Computed values

BaSrAl4S4Se4 (space group C222) by DFT-LDA → volume per atom 25 Å^3/atom